Computed values

| crystal | symmetry | system | theory | result |
|---|---|---|---|---|
| (11-20) rhombohedral gallium aluminum oxide GaAlO3 surface | R3c | t_film = 4.9 Å | DFT (PBEsol) | surface energy 1.71 J/m2 |
| tetragonal Co-Cu-Al compound CoCuAl2 | P4/mmm | - | DFT (PBE) | lowest optical phonon at the zone centre (negative if imaginary) 147.6 cm⁻¹ |